Relaxed structures from a DFT study of a Si vacancy near the interface of HfO2/SiO2 on Si(110)

They can include metastable forms and reference structures, such as a clean host or a free molecule. Learned potentials proposed many of the starting structures, and made any amorphous part.

A periodic cell (H4Hf34O130Si121, charge -3, net moment 1 μB), relaxed in r2SCAN:
289
Lattice="10.8885 0 0 0 11.549 0 -0.6497 0.8591 35.8661" pbc="T T T"
Si 2.396 5.861 0.21
Si 8.015 6.01 0.325
Si 6.708 7.989 0.317
Si 2.546 9.879 0.298
Si 6.752 3.968 0.4
Si 1.177 7.922 0.355
Si 7.907 10.053 0.386
Si 2.584 2.136 0.518
Si 6.491 0.389 0.556
Si 8.101 2.057 0.577
Si 1.105 3.944 0.573
Si 1.224 0.228 0.659
Si 3.921 5.964 2.121
Si 5.295 7.915 2.234
Si 5.346 4.063 2.325
Si 9.344 5.987 2.308
Si 10.726 7.93 2.321
Si 3.876 9.813 2.278
Si 9.339 9.876 2.314
Si 5.179 0.215 2.435
Si 3.909 2.175 2.438
Si 9.441 2.094 2.471
Si 10.696 4.056 2.484
Si 10.792 0.179 2.596
Si 2.576 5.985 4.149
Si 8.014 5.996 4.247
Si 6.622 7.901 4.203
Si 6.646 0.188 4.277
Si 8.009 2.109 4.323
Si 1.206 4.074 4.35
Si 6.674 4.065 4.273
Si 1.19 7.905 4.252
Si 2.55 9.825 4.261
Si 8.005 9.814 4.258
Si 2.533 2.133 4.351
Si 1.193 0.186 4.548
Si 3.912 5.979 6.121
Si 5.259 7.902 6.124
Si 5.27 0.211 6.173
Si 9.411 2.067 6.239
Si 5.276 4.054 6.162
Si 9.387 5.979 6.168
Si 10.733 7.912 6.19
Si 3.91 9.835 6.193
Si 9.38 9.856 6.189
Si 3.911 2.14 6.251
Si 10.73 4.036 6.271
Si -0.077 0.161 6.611
Si 6.606 7.876 8.037
Si 6.638 0.193 8.083
Si 2.47 1.875 8.094
Si 7.997 2.129 8.117
Si 1.281 3.95 8.149
Si 6.639 4.051 8.077
Si 2.551 5.954 8.075
Si 7.993 5.973 8.055
Si 1.265 7.971 8.072
Si 7.967 9.784 8.077
Si 2.498 9.998 8.083
Si -0.053 11.69 9.416
Si 9.445 5.972 9.9
Si -0.145 7.923 9.949
Si 5.234 7.881 9.941
Si 9.401 9.874 9.941
Si 9.477 2.028 9.956
Si 3.88 2.136 9.962
Si -0.148 4.026 10.037
Si 5.309 4.01 10.014
Si 3.92 5.92 10.021
Si 3.901 9.839 9.988
Si 5.269 11.759 9.995
Si 1.081 11.714 11.516
Si 6.728 7.861 11.741
Si 2.373 2.125 11.804
Si 6.878 3.989 11.797
Si 8.107 5.969 11.787
Si 1.256 7.855 11.845
Si 8.159 2.026 11.926
Si 8.054 9.813 11.896
Si 2.504 9.853 11.911
Si 6.687 11.757 11.864
Si 2.551 5.921 11.974
Si 1.048 4.038 12.098
Si 5.38 4.051 13.521
Si 5.152 0.407 13.61
Si 3.816 2.305 13.577
Si 5.396 7.984 13.624
Si -0.095 11.68 13.56
Si -0.062 7.765 13.749
Si 4.085 9.89 13.675
Si 4.085 5.975 13.781
Si 9.308 5.97 13.789
Si 9.506 9.67 13.781
Si 9.277 1.864 14.039
Si 10.481 3.963 14.125
O 1.259 11.812 14.57
H 5.81 0.631 14.903
H 8.33 6.19 14.896
O 6.364 8.337 14.915
O 3.268 2.755 15.116
O 5.623 3.908 15.203
O 0.832 7.795 15.174
O 8.784 9.326 15.248
O 8.306 1.413 15.335
O 3.516 5.454 15.283
O 3.836 9.613 15.307
O 0.281 4.197 15.652
Si 4.094 4 15.837
Si 7.303 9.198 15.891
O 6.882 10.753 16.128
Si 1.285 11.529 16.147
O 0.439 10.163 16.361
Si 0.911 8.624 16.543
Si 7.686 0.553 16.575
Si 3.45 9.87 16.828
O 2.736 11.328 16.832
O 0.593 1.17 16.941
Si -0.085 4.463 17.189
O 2.402 8.669 17.179
O 7.215 8.418 17.297
O 4.025 3.895 17.434
O 9.447 5.343 17.368
O 6.635 1.433 17.462
O 8.867 11.624 17.592
O -0.061 8.028 17.666
O 10.467 3.13 18.042
O 1.105 5.216 18
O 4.537 9.872 18.032
Si 0.538 1.885 18.365
O 7.082 5.84 18.621
Si 8.67 5.713 18.713
O 1.979 2.283 19.018
Si 6.556 1.775 19.052
Hf 6.87 7.893 19.129
O 9.007 7.289 19.164
Si 10.504 7.969 19.225
O 7.367 3.122 19.364
Hf 3.733 3.606 19.368
Hf 9.167 11.106 19.449
O -0.045 0.949 19.59
O 5.042 2.008 19.623
Si 1.302 5.505 19.604
O 4.773 7.845 19.599
Si 4.225 9.424 19.58
O 7.767 9.576 19.784
O 7.305 0.562 19.886
O 2.88 5.54 19.873
O 0.618 6.949 19.968
O 10.413 9.404 19.975
O 9.016 4.96 20.107
O 2.735 9.752 20.063
O 0.61 4.344 20.493
O 5.062 4.761 20.473
Hf 7.01 4.496 20.74
O 5.248 10.055 20.657
O 6.71 6.687 20.995
Hf 1.661 1.452 21.062
O 3.07 2.896 21.184
Hf 4.467 6.595 21.358
Hf 6.928 10.713 21.498
O 9.051 11.273 21.5
O 3.196 11.958 21.72
Hf 10.117 4.657 21.922
O 3.072 7.946 21.967
O 0.73 11.185 21.984
O 6.379 3.046 22.09
O 9.558 7.402 22.084
Hf 2.49 9.975 22.077
Hf 4.576 2.037 22.249
Hf 9.986 9.409 22.204
O 7.806 9.172 22.525
O 8.088 4.993 22.556
O 5.799 11.923 22.571
O 9.476 2.848 22.653
O 1.052 2.127 22.846
O 3.385 5.6 22.789
Hf 7.725 7.108 22.779
O 0.941 8.776 22.921
O 0.529 5.538 23.015
O 5.597 7.41 23.074
Hf 10.172 0.858 23.222
Hf 1.786 6.992 23.433
Hf 7.61 2.895 23.73
O 3.773 10.008 23.721
O 3.659 3.042 23.836
O 9.773 10.467 23.874
O 8.285 0.99 23.952
O 5.931 4.764 24.46
Hf 4.909 11.684 24.5
Hf 3.971 4.927 24.571
Hf 4.919 8.519 24.589
O 6.31 10.104 24.605
O 6.005 1.916 24.709
Hf 1.882 2.355 24.77
O 8.314 6.775 24.752
O 3.319 7.16 24.824
O 0.168 1.149 25.027
O 3.087 0.81 25.287
O 2.007 4.353 25.33
O 0.652 6.858 25.369
Hf 8.265 10.584 25.385
O 7.911 3.543 25.634
Hf 7.124 5.477 25.996
O 5.844 7.124 26.01
O 9.718 9.278 26.038
Hf 9.767 7.392 26.115
O 8.848 12.053 26.514
O 4.489 9.289 26.581
O 5.256 11.881 26.612
Hf 6.363 2.373 26.689
O 3.838 5.483 26.69
Hf 1.688 5.732 26.836
O 1.554 2.088 26.912
O 7.355 9.862 27.061
Hf -0.141 12.098 27.063
O 4.339 2.62 27.188
O 8.55 6.185 27.332
Hf 3.223 0.833 27.4
O 6.176 4.318 27.377
O 1.706 10.87 27.394
Hf 4.431 7.399 27.456
O 0.093 4.692 27.59
O 2.422 7.618 27.619
Hf 5.706 10.255 27.88
O -0.135 7.428 27.986
Hf 1.084 9.081 28.275
Hf 4.361 4.236 28.425
O -0.464 1.78 28.514
O 6.798 1.754 28.493
O 2.417 4.597 28.508
O 10.355 10.481 28.508
Hf 1 3.074 28.723
O 5.332 8.561 28.941
Hf 9.729 5.717 28.979
O 4.88 6.112 29.032
O 4.278 11.484 29.004
O 2.592 1.861 29.286
O 8.007 11.376 29.613
O 8.205 4.685 29.75
Si 9.45 10.687 29.844
Si 7.28 1.239 29.933
O 0.147 4.389 30.144
O 1.679 9.005 30.096
O 4.64 3.34 30.326
O 9.083 9.234 30.351
Hf 4.071 1.176 30.589
O 8.311 2.249 30.639
O 9.71 6.811 30.638
Hf 5.318 7.264 30.639
O 6.005 0.974 30.885
O -0.541 11.506 30.906
Si 8.132 3.797 31.091
O 7.18 7.55 31.089
Si 8.738 7.942 31.23
O 3.945 8.442 31.373
Si 2.35 8.523 31.508
O 0.38 2.348 31.621
Si 0.016 3.936 31.711
Si 5.146 4.085 31.732
O 4.781 5.635 31.711
O 6.747 3.946 31.898
O 1.764 7.069 31.917
Si -0.257 0.935 32.146
O 9.355 4.133 32.126
O 3.276 11.794 32.127
O 1.085 4.68 32.664
O 1.957 9.545 32.684
O 4.394 3.138 32.838
O 8.983 8.371 32.77
O 9.276 1.17 32.983
O 0.847 11.837 33.111
Si 1.264 6.219 33.193
Si 2.26 11.062 33.161
O -0.215 6.635 33.658
Si 9.565 7.705 34.108
Si 4.351 3.073 34.478
O 2.251 6.43 34.477
Si 8.958 1.167 34.566
O 2.725 10.98 34.719
O 8.399 6.917 34.897
O 8.154 11.345 34.913
O 5.05 1.704 35.008
O 8.15 2.517 34.971
O 2.809 3.066 34.963
O 5.119 4.421 34.975
O -0.621 8.849 35.009
H 5.172 8.825 34.976
O -0.525 1.222 35.319
H -0.479 4.63 35.288

A periodic cell (H4Hf34O130Si121, charge -2), relaxed in r2SCAN:
289
Lattice="10.8885 0 0 0 11.549 0 -0.6497 0.8591 35.8661" pbc="T T T"
Si 2.351 5.855 0.231
Si 7.971 6 0.343
Si 6.66 7.979 0.333
Si 2.502 9.862 0.327
Si 6.71 3.956 0.409
Si 1.125 7.91 0.372
Si 7.862 10.041 0.382
Si 2.537 2.129 0.531
Si 6.45 0.376 0.566
Si 8.063 2.044 0.571
Si 1.055 3.938 0.586
Si 1.184 0.215 0.681
Si 3.875 5.96 2.134
Si 5.291 4.056 2.33
Si 9.276 5.979 2.341
Si 5.245 7.911 2.255
Si 10.668 7.92 2.338
Si 3.825 9.807 2.314
Si 9.284 9.869 2.317
Si 5.133 0.206 2.445
Si 9.387 2.088 2.474
Si 3.861 2.165 2.457
Si 10.643 4.052 2.501
Si 10.736 0.171 2.619
Si 2.543 5.981 4.167
Si 6.545 7.909 4.24
Si 6.57 0.181 4.306
Si 7.927 2.112 4.304
Si 6.588 4.052 4.293
Si 7.934 5.992 4.284
Si 1.148 7.895 4.263
Si 2.504 9.815 4.313
Si 7.94 9.809 4.253
Si 2.485 2.13 4.379
Si 1.165 4.076 4.36
Si 1.153 0.182 4.566
Si 3.897 5.975 6.132
Si 5.203 0.194 6.224
Si 9.326 2.108 6.205
Si 5.205 4.015 6.21
Si 9.346 5.981 6.178
Si 5.192 7.935 6.182
Si 10.711 7.901 6.207
Si 9.317 9.82 6.173
Si 3.799 2.092 6.328
Si 10.694 4.047 6.278
Si 3.788 9.856 6.305
Si 10.654 0.185 6.535
Si 8 2.125 8.136
Si 6.632 4.038 8.086
Si 2.569 5.95 8.086
Si 7.972 5.973 8.073
Si 1.25 7.898 8.099
Si 6.598 7.882 8.057
Si 7.976 9.784 8.1
Si 6.634 11.738 8.09
Si 1.237 4.029 8.175
Si 2.358 1.961 8.252
Si 2.345 9.969 8.259
Si 0.507 11.731 9.006
Si 9.649 1.957 9.837
Si 9.588 9.971 9.815
Si 9.43 5.987 9.919
Si 3.898 2.144 10.027
Si 5.324 4.013 10.025
Si 3.934 5.917 10.039
Si -0.152 7.915 9.962
Si 5.25 7.875 9.97
Si 3.91 9.807 10.04
Si 5.263 11.745 9.995
Si -0.177 4.053 10.052
Si 1.179 11.715 11.435
Si 6.796 7.902 11.726
Si 8.257 1.991 11.819
Si 6.946 3.954 11.759
Si 8.106 5.973 11.797
Si 8.172 9.847 11.771
Si 6.746 11.754 11.814
Si 2.402 2.133 11.859
Si 1.277 7.863 11.853
Si 2.567 5.922 11.986
Si 2.543 9.853 11.975
Si 1.06 4.04 12.095
Si 5.461 4.034 13.495
Si -0.052 11.694 13.475
Si 5.227 0.412 13.578
Si 3.881 2.308 13.587
Si 5.465 8.002 13.616
Si 4.162 5.973 13.74
Si -0.048 7.77 13.746
Si 9.544 9.694 13.72
Si 4.15 9.897 13.705
Si 9.317 5.977 13.79
Si 9.295 1.86 13.994
Si 10.484 3.966 14.103
O 1.276 11.841 14.529
H 5.892 0.678 14.861
H 8.349 6.191 14.908
O 6.401 8.315 14.949
O 3.364 2.752 15.146
O 5.721 3.92 15.185
O 0.846 7.802 15.181
O 8.784 9.424 15.192
O 8.329 1.41 15.32
O 3.612 5.465 15.263
O 3.927 9.658 15.352
O 0.281 4.2 15.644
Si 4.194 4.018 15.806
Si 7.33 9.238 15.87
Si 1.283 11.558 16.102
O 6.866 10.775 16.151
O 0.445 10.19 16.328
Si 0.927 8.659 16.527
Si 7.667 0.585 16.559
Si 3.463 9.925 16.841
O 2.725 11.371 16.82
O 0.566 1.186 16.909
Si -0.091 4.481 17.168
O 2.413 8.721 17.184
O 7.283 8.486 17.309
O 4.125 3.938 17.417
O 9.454 5.384 17.364
O 6.605 1.453 17.476
O 8.829 11.669 17.618
O -0.052 8.076 17.66
O 10.453 3.156 18.036
O 1.105 5.229 17.989
O 4.528 9.949 18.076
Si 0.525 1.904 18.326
O 7.083 5.878 18.634
Si 8.677 5.755 18.702
O 1.972 2.308 18.972
Si 6.548 1.815 19.057
Hf 6.882 7.945 19.11
O 9.005 7.332 19.165
Si 10.502 8.018 19.21
O 7.339 3.175 19.341
Hf 3.671 3.715 19.295
Hf 9.145 11.144 19.456
O -0.05 0.978 19.576
Si 1.278 5.55 19.587
O 4.797 7.92 19.638
Si 4.231 9.494 19.616
O 5.034 2.065 19.711
O 2.865 5.592 19.837
O 7.28 0.621 19.934
O 7.72 9.631 19.852
O 0.608 6.992 19.962
O 10.389 9.446 19.97
O 9.02 4.995 20.097
O 2.733 9.791 20.104
O 0.607 4.382 20.483
O 5.037 4.772 20.487
Hf 7.013 4.56 20.715
O 5.219 10.149 20.72
Hf 1.624 1.478 21.034
O 6.705 6.721 21
O 3.011 2.961 21.111
Hf 4.495 6.636 21.371
O 9.048 11.311 21.513
Hf 6.917 10.772 21.554
O 3.187 12.035 21.747
Hf 4.605 2.109 21.939
Hf 10.113 4.67 21.916
O 3.093 7.963 22
O 0.734 11.207 21.977
O 6.403 3.065 22.055
O 9.553 7.453 22.089
Hf 2.497 10.003 22.106
Hf 9.995 9.44 22.207
O 8.086 5.032 22.533
O 7.79 9.222 22.565
O 5.672 12.015 22.611
O 9.459 2.88 22.674
O 1.027 2.16 22.809
O 3.413 5.582 22.785
Hf 7.731 7.137 22.791
O 0.953 8.791 22.928
O 0.53 5.562 22.994
O 5.605 7.413 23.089
Hf 10.146 0.88 23.209
Hf 1.794 6.995 23.437
O 3.765 2.882 23.704
Hf 7.591 2.921 23.741
O 3.793 10.033 23.733
O 8.248 0.991 23.893
O 9.786 10.491 23.878
O 5.976 4.694 24.438
Hf 4.011 4.822 24.512
Hf 4.879 8.502 24.602
O 6.289 10.138 24.627
Hf 4.976 11.691 24.56
Hf 1.905 2.287 24.727
O 6.058 1.884 24.793
O 8.324 6.761 24.75
O 3.324 7.143 24.829
O 0.189 1.142 25
O 3.131 0.772 25.254
O 2.074 4.27 25.254
O 0.673 6.813 25.366
Hf 8.28 10.553 25.401
O 7.957 3.536 25.643
Hf 7.142 5.465 26.003
O 5.854 7.097 25.994
O 9.725 9.244 26.013
Hf 9.79 7.357 26.124
O 8.87 12.041 26.485
O 3.881 5.416 26.636
O 4.495 9.249 26.586
O 5.263 11.82 26.632
Hf 6.442 2.356 26.739
Hf 1.741 5.668 26.789
O 1.588 2.053 26.885
O 7.362 9.839 27.065
Hf -0.11 12.076 27.053
O 4.396 2.573 27.192
O 8.569 6.147 27.325
Hf 3.246 0.804 27.414
O 6.221 4.29 27.396
Hf 4.434 7.348 27.446
O 1.726 10.844 27.378
O 0.133 4.682 27.57
O 2.42 7.545 27.605
Hf 5.713 10.211 27.91
O -0.16 7.44 28
Hf 1.095 9.05 28.279
Hf 4.393 4.188 28.43
O 6.814 1.669 28.524
O -0.447 1.771 28.482
O 2.453 4.551 28.467
O -0.511 10.476 28.502
Hf 1.022 3.053 28.716
O 5.318 8.514 28.93
Hf 9.749 5.685 28.988
O 4.881 6.072 29.019
O 4.284 11.446 29.016
O 2.608 1.827 29.27
O 8.232 4.621 29.725
O 8.018 11.304 29.657
Si 9.489 10.656 29.86
Si 7.291 1.17 29.974
O 0.177 4.36 30.134
O 1.703 8.974 30.088
O 4.648 3.298 30.328
O 9.191 9.185 30.36
Hf 4.076 1.142 30.614
O 8.319 2.197 30.65
O 9.702 6.752 30.65
Hf 5.319 7.228 30.639
O 6.005 0.918 30.913
O -0.516 11.503 30.906
O 7.188 7.556 31.022
Si 8.143 3.752 31.081
Si 8.75 7.911 31.228
O 3.952 8.407 31.374
Si 2.357 8.501 31.518
O 0.392 2.328 31.627
Si 0.029 3.916 31.713
Si 5.15 4.048 31.741
O 4.794 5.599 31.702
O 6.754 3.91 31.88
O 1.751 7.059 31.93
O 9.364 4.107 32.108
Si -0.253 0.921 32.165
O 3.272 11.783 32.151
O 1.082 4.673 32.665
O 1.964 9.538 32.678
O 4.383 3.114 32.842
O 8.936 8.328 32.775
O 9.274 1.151 32.99
O 0.844 11.822 33.133
Si 1.239 6.212 33.208
Si 2.255 11.045 33.19
O -0.25 6.615 33.649
Si 9.53 7.68 34.12
Si 4.314 3.061 34.491
O 2.214 6.43 34.495
Si 8.921 1.148 34.571
O 2.7 10.951 34.749
O 8.369 6.901 34.922
O 8.102 11.33 34.899
O 5.006 1.689 35.016
O 8.11 2.501 34.96
O 2.771 3.062 34.974
O 5.084 4.412 34.973
H 5.118 8.809 34.996
O 10.238 8.834 35.002
O -0.576 1.193 35.349
H -0.521 4.626 35.294

A periodic cell (H4Hf34O130Si121, charge -2), relaxed in r2SCAN:
289
Lattice="10.8885 0 0 0 11.549 0 -0.6497 0.8591 35.8661" pbc="T T T"
Si 2.417 5.863 0.205
Si 8.023 5.991 0.3
Si 1.179 7.907 0.35
Si 6.718 7.972 0.283
Si 2.545 9.867 0.285
Si 6.76 3.957 0.356
Si 7.918 10.031 0.354
Si 6.507 0.369 0.529
Si 8.107 2.048 0.527
Si 2.603 2.134 0.479
Si 1.23 0.236 0.574
Si 1.127 3.944 0.56
Si 3.943 5.975 2.115
Si 5.33 7.926 2.223
Si 3.894 9.805 2.249
Si 5.363 4.071 2.288
Si 9.319 5.955 2.307
Si 10.714 7.9 2.312
Si 9.329 9.844 2.288
Si 5.198 0.206 2.411
Si 9.43 2.099 2.431
Si 3.949 2.183 2.379
Si 10.754 0.163 2.457
Si 10.704 4.048 2.465
Si 2.59 5.979 4.144
Si 1.197 7.897 4.233
Si 6.656 7.915 4.207
Si 2.574 9.805 4.229
Si 1.239 0.198 4.306
Si 6.66 0.183 4.258
Si 2.556 2.14 4.265
Si 7.98 2.122 4.278
Si 6.597 4.035 4.293
Si 1.209 4.075 4.337
Si 7.976 5.973 4.252
Si 8.063 9.842 4.278
Si 5.274 0.175 6.144
Si 3.908 5.924 6.135
Si 5.282 7.851 6.121
Si 9.392 2.153 6.174
Si 5.142 3.91 6.202
Si 9.368 6.031 6.157
Si 10.76 7.949 6.189
Si 3.954 9.78 6.162
Si 9.508 9.959 6.21
Si 0.07 0.385 6.319
Si 3.71 1.932 6.296
Si 10.715 4.105 6.259
Si 1.875 1.121 8.025
Si 7.964 5.971 8.043
Si 6.649 7.915 8.034
Si 6.632 0.212 8.073
Si 8.01 2.135 8.105
Si 1.223 3.801 8.137
Si 6.596 4.021 8.06
Si 2.515 5.881 8.069
Si 1.308 7.991 8.061
Si 8.03 9.854 8.063
Si 2.582 10.077 8.063
Si 0.049 0.383 9.698
Si 3.692 1.968 9.874
Si 5.183 3.893 9.947
Si 9.422 6.044 9.89
Si 5.249 7.859 9.939
Si -0.119 7.977 9.929
Si 9.511 9.976 9.898
Si 9.431 2.147 10.018
Si -0.17 4.112 10.028
Si 3.914 5.886 9.997
Si 3.934 9.812 9.995
Si 5.268 11.749 10.004
Si 6.804 4 11.741
Si 6.748 7.913 11.746
Si 1.112 11.758 11.73
Si 8.064 5.985 11.764
Si 2.385 2.163 11.855
Si 1.253 7.88 11.853
Si 2.522 9.864 11.931
Si 8.115 9.866 11.87
Si 6.696 11.774 11.859
Si 8.112 2.072 11.971
Si 2.547 5.941 11.964
Si 1.034 4.066 12.09
Si 5.384 4.106 13.514
Si 5.161 0.448 13.601
Si 3.839 2.358 13.601
Si 5.399 8.031 13.632
Si 4.091 9.937 13.707
Si -0.136 11.71 13.681
Si 4.083 6.019 13.767
Si 9.275 5.987 13.769
Si -0.074 7.782 13.753
Si 9.502 9.691 13.808
Si 9.229 1.909 14.092
Si 10.461 3.995 14.119
O 1.229 11.841 14.677
H 5.834 0.686 14.885
H 8.304 6.21 14.882
O 6.326 8.336 14.973
O 3.311 2.799 15.158
O 5.662 3.983 15.201
O 0.822 7.793 15.188
O 3.533 5.513 15.292
O 8.749 9.342 15.262
O 8.252 1.485 15.409
O 3.83 9.717 15.351
O 0.267 4.24 15.654
Si 4.133 4.066 15.825
Si 7.275 9.228 15.905
O 6.844 10.781 16.144
Si 1.239 11.525 16.239
O 0.411 10.145 16.428
Si 7.611 0.592 16.606
Si 0.917 8.613 16.559
Si 3.434 9.908 16.873
O 0.492 1.144 17.017
O 2.677 11.344 16.953
Si -0.114 4.509 17.178
O 2.413 8.672 17.193
O 7.208 8.486 17.342
O 4.075 3.966 17.436
O 9.424 5.403 17.365
O 6.529 1.422 17.525
O -0.043 8.001 17.691
O 8.776 11.668 17.654
O 10.422 3.184 18.043
O 1.078 5.247 18.012
O 4.525 9.915 18.086
Si 0.475 1.936 18.391
Si 8.653 5.761 18.711
O 7.06 5.878 18.653
O 1.938 2.324 19.004
Si 6.515 1.806 19.099
O 8.981 7.337 19.18
Hf 6.857 7.944 19.151
Si 10.486 8.005 19.237
Hf 3.649 3.723 19.32
O 7.315 3.167 19.352
Hf 9.126 11.145 19.486
O -0.107 1.03 19.649
Si 1.254 5.548 19.612
Si 4.219 9.482 19.633
O 5.004 2.066 19.746
O 4.773 7.907 19.662
O 2.841 5.591 19.863
O 7.711 9.629 19.882
O 7.257 0.621 19.977
O 0.579 6.981 20.011
O 10.38 9.446 19.974
O 9.004 4.994 20.099
O 2.723 9.793 20.116
O 0.587 4.367 20.495
O 5.022 4.777 20.497
Hf 6.999 4.56 20.722
O 5.213 10.133 20.734
O 6.693 6.721 21.019
Hf 1.61 1.488 21.062
O 2.995 2.97 21.138
Hf 4.481 6.636 21.395
O 9.032 11.299 21.537
Hf 6.903 10.764 21.586
O 3.174 12.037 21.769
Hf 10.096 4.67 21.926
Hf 4.589 2.111 21.96
O 3.083 7.966 22.015
O 0.723 11.21 21.989
O 6.388 3.066 22.062
O 9.539 7.449 22.099
Hf 2.484 10.005 22.12
Hf 9.985 9.437 22.225
O 8.071 5.027 22.538
O 7.787 9.217 22.599
O 5.655 12.013 22.621
O 9.446 2.88 22.682
O 1.015 2.17 22.829
O 3.398 5.58 22.799
Hf 7.722 7.13 22.809
O 0.941 8.789 22.938
O 0.517 5.559 23.001
O 5.596 7.411 23.104
Hf 10.137 0.882 23.22
Hf 1.782 6.991 23.448
O 3.755 2.888 23.724
Hf 7.579 2.92 23.745
O 3.779 10.031 23.745
O 8.235 0.985 23.894
O 9.792 10.496 23.892
O 5.973 4.69 24.446
Hf 4.007 4.828 24.527
Hf 4.868 8.503 24.613
O 6.278 10.137 24.627
Hf 4.964 11.689 24.569
Hf 1.902 2.294 24.742
O 6.049 1.882 24.793
O 8.327 6.734 24.754
O 3.32 7.139 24.837
O 0.183 1.149 25.009
O 3.122 0.771 25.259
O 2.071 4.277 25.267
O 0.677 6.814 25.365
Hf 8.271 10.551 25.397
O 7.954 3.529 25.646
Hf 7.142 5.457 26.014
O 5.858 7.094 25.998
O 9.698 9.221 25.997
Hf 9.789 7.342 26.123
O 8.87 12.036 26.482
O 3.885 5.419 26.643
O 4.498 9.248 26.598
O 5.26 11.817 26.634
Hf 6.44 2.35 26.738
Hf 1.742 5.676 26.801
O 1.592 2.054 26.89
Hf -0.111 12.076 27.049
O 7.361 9.844 27.064
O 4.394 2.574 27.183
O 8.569 6.144 27.333
Hf 3.249 0.803 27.418
O 6.226 4.282 27.405
O 1.733 10.844 27.38
Hf 4.448 7.347 27.456
O 0.136 4.675 27.568
O 2.434 7.549 27.607
Hf 5.72 10.213 27.921
O -0.141 7.427 27.99
Hf 1.108 9.045 28.271
Hf 4.393 4.185 28.425
O 6.809 1.649 28.517
O -0.444 1.768 28.479
O 2.452 4.556 28.473
O -0.517 10.458 28.465
Hf 1.028 3.048 28.718
O 5.35 8.506 28.932
Hf 9.762 5.68 28.988
O 4.892 6.066 29.022
O 4.292 11.448 29.019
O 2.624 1.835 29.269
O 8.017 11.289 29.645
O 8.247 4.622 29.726
Si 9.489 10.64 29.826
Si 7.3 1.161 29.966
O 0.189 4.357 30.132
O 1.721 8.967 30.077
O 4.681 3.299 30.309
O 9.198 9.168 30.324
Hf 4.096 1.147 30.612
O 8.337 2.192 30.621
O 9.731 6.747 30.649
Hf 5.348 7.216 30.64
O -0.497 11.492 30.849
O 6.024 0.914 30.916
O 7.215 7.542 31.034
Si 8.168 3.741 31.075
Si 8.777 7.907 31.221
O 3.981 8.403 31.356
Si 2.385 8.478 31.497
O 0.416 2.312 31.601
Si 0.053 3.9 31.707
Si 5.183 4.039 31.724
O 4.822 5.589 31.702
O 6.783 3.899 31.877
O 1.801 7.022 31.89
Si -0.238 0.898 32.117
O 9.388 4.084 32.106
O 3.288 11.752 32.117
O 1.112 4.652 32.657
O 1.985 9.497 32.667
O 4.418 3.081 32.804
O 8.986 8.347 32.757
O 9.274 1.118 32.923
O 0.855 11.776 33.072
Si 1.286 6.196 33.183
Si 2.271 11.015 33.151
O -0.198 6.622 33.614
Si 9.585 7.684 34.094
Si 8.981 1.158 34.517
Si 4.355 3.045 34.453
O 2.266 6.425 34.464
O 2.733 10.941 34.702
O 8.156 2.497 34.919
O 2.805 3.053 34.905
O 5.12 4.4 34.931
O 8.429 6.891 34.886
O 8.213 11.331 34.912
O 5.047 1.677 34.987
O -0.599 8.833 34.983
H 5.163 8.796 34.956
O -0.464 1.275 35.19
H -0.448 4.644 35.265
